crystal & symmetry & case & theory & result \\
\hline
GdAuCu$_4$ & F$\bar{4}$3m & Zn dopant on a Cu site (Zn$_\text{Cu}$), 1/16 substitution & HSE & D(E) averaged from about 0.4 eV below to about 0.4 eV above E$_F$ 0.350 states/eV per atom; spin polarisation in the vicinity of the Fermi level -9.44 %; net spin magnetization integrated over the cell 28.59 Bohr magnetons; largest on-site spin moment 7.086 Bohr magnetons \\
Ti$_2$GaC & R$\bar{3}$m & neutral Ga-on-C antisite defect (Ga$_\text{C}$), 28-atom host supercell & r2SCAN+SOC & D(E) averaged from about 0.4 eV below to about 0.4 eV above E$_F$ 0.416 states/eV per atom \\
V$_3$W$_5$ & Im$\bar{3}$m & - & GGA-PBEsol & D(E) averaged from about 0.4 eV below to about 0.4 eV above E$_F$ 0.636 states/eV per atom \\
Au$_6$CuIn$_3$ & R$\bar{3}$ & Pd dopant on an Au site (Pd$_\text{Au}$) (next to 5 Au, 1 Cu and 5 In), 1/24 substitution & HSE & D(E) averaged from about 0.4 eV below to about 0.4 eV above E$_F$ 0.271 states/eV per atom \\
Nb$_3$Te$_4$ & P6$_3$/m & Sc dopant on a Nb site (Sc$_\text{Nb}$), Sc doping level: 5.56% & r2SCAN+SOC & D(E) averaged from about 0.4 eV below to about 0.4 eV above E$_F$ 0.397 states/eV per atom \\
Ti2MnIr2NiAl2 & P-4m2 & Pt substituting for Ni, 1 in 4 & HSE & D(E) averaged from about 0.4 eV below to about 0.4 eV above E$_F$ 0.215 states/eV per atom \\
NbMnRu2 & P4/mmm & neutral Nb-on-Mn antisite, 32-atom cell & GGA-PBEsol & D(E) averaged from about 0.4 eV below to about 0.4 eV above E$_F$ 0.673 states/eV per atom; spin polarisation in the vicinity of the Fermi level 18.12 %; net spin magnetization integrated over the cell 27.23 Bohr magnetons; largest on-site spin moment 3.425 Bohr magnetons \\
Mg$_9$InGa$_2$ & P4/mmm & Ge dopant on a Ga site (Ge$_\text{Ga}$), Ge doping level: 12.5% & GGA-PBEsol & D(E) averaged from about 0.4 eV below to about 0.4 eV above E$_F$ 0.393 states/eV per atom \\
MnZnGa$_2$ & P4/mmm & Al dopant on a Zn site (Al$_\text{Zn}$), 1/8 substitution & GGA-PBEsol & D(E) averaged from about 0.4 eV below to about 0.4 eV above E$_F$ 0.354 states/eV per atom; net spin magnetization integrated over the cell 0.001 Bohr magnetons; largest on-site spin moment 2.963 Bohr magnetons \\
Cu3Au-type Ni$_3$In & - & - & GGA-PBEsol & D(E) averaged from about 0.4 eV below to about 0.4 eV above E$_F$ 1.149 states/eV per atom; spin polarisation in the vicinity of the Fermi level -27.33 %; largest on-site spin moment 0.243 Bohr magnetons \\
Ta$_2$PdS$_6$ & C2/m & Si dopant on a S site (Si$_\text{S}$) (site 3 of 3), 1/18 substitution & rVV10 & D(E) averaged from about 0.4 eV below to about 0.4 eV above E$_F$ 0.234 states/eV per atom \\
Hf3Si & I4/mmm & - & optPBE-vdW & D(E) averaged from about 0.4 eV below to about 0.4 eV above E$_F$ 0.864 states/eV per atom \\